PET-MAD-S 1.6 (machine-learned potential) run on hexagonal Ti4Al3 (space group P6_3/m) finished: ΔHf = -0.34 eV atom⁻¹
HSE06 run on InGa7Sb8 (space group Fmm2), Al substituting for Ga (site 3 of 3), 7.14% Al finished: computed largest gap near EF = 0.701 eV, computed HOMO-LUMO gap = 0.701 eV
GGA-PBEsol run on Sr4IrAu (space group P4/mmm), (101) surface, 8.5 Å film finished: E_surf = 0.46 J m-2
r²SCAN run on CaLa2CrO6 (space group R-3), N substituting for O, 1 in 18 (remark: doubtful: the cells may differ in a second way, such as a distortion that only some of them made, so their differences needn't come from the stated change) finished: N(E) within ~0.4 eV of EF = 0.101 states/eV per atom
HSE06 run on tetragonal Sc2ZnAl2 (space group P4/mbm), Ga_Al defect, on 1 of 16 sublattice sites finished: substitutional energy = -0.38 eV
rVV10 run on Ag2SO3 (space group P21/c), (001) surface, 14.1 Å film finished: computed minimum vertical band gap = 2.685 eV [lab value: bulk Ag2SO3 (P21/c): optical gap 3.31 eV (powder, UV-vis diffuse reflectance)]
HSE06 run on tetragonal In4NAs3 (space group P-4m2), neutral Vac_In defect (next to 4 As), simulation box of 32 atoms (remark: doubtful) finished: total spin moment per cell = 0.000 μ_B, maximum local spin moment = 0.000 μ_B
HSE06 run on tetragonal Nb3Au2 (space group I4/mmm), Ge_Au defect, on 1 of 10 sublattice sites finished: substitutional energy = 0.10 eV
r²SCAN run on Ta5Co (space group C2/m), (100) surface, 9.6 Å film (remark: doubtful: the cells may be in different spin or electronic states, so their differences needn't come from the stated change) finished: N(E) within ~0.2 eV of EF = 0.836 states/eV per atom
GGA-PBEsol run on orthorhombic LaAl2SnSi (space group Cmcm) finished: computed band-gap energy = 0.00 eV
HSE06 run on trigonal Fe2Si (space group P-3m1), Sb_Si defect, 16.7% Sb doping (remark: doubtful: the cell isn't fully relaxed) finished: N(E) within ~0.4 eV of EF = 0.287 states/eV per atom, DOS spin polarization near EF = -32.51 %, total spin moment per cell = 30.39 μ_B, maximum local spin moment = 3.135 μ_B
MGGAC run on zircon-type YbAsO4 (remark: 4f levels left out) finished: computed band-gap energy = 5.18 eV
MS1 run on tetragonal Zr2AuGe2(1 0 0) surface (space group P4/mbm), thickness t = 6.8 Å finished: work function = 3.37 eV
GAM run on tetragonal Ba4SnF10(1 0 1) surface (space group I4/m), thickness t = 10.3 Å (remark: doubtful: it includes the strain energy of another functional's geometry) finished: E_surf = 0.56 J m-2
r²SCAN run on VSe (space group Cmcm), Mg substituting for V, 1 in 16 finished: lattice parameter along the a axis = 3.836 Å, cell length b = 6.404 Å, c lattice constant = 6.055 Å, average distance from the dopant site to its 6 nearest neighbors = 2.671 Å, volume change per atom = 0.780 %
HSE06 run on trigonal Mg3Y3PtPd2 (space group P31m), Ag_Mg defect, on 1 of 9 sublattice sites finished: N(E) within ~0.4 eV of EF = 0.580 states/eV per atom